[DFT-PBEsol] GaYO3 (R-3), ordered R-3 structure with 71% unlike-atom pairs: energy relative to the R32 order with 71% unlike pairs = -47.66 meV/atom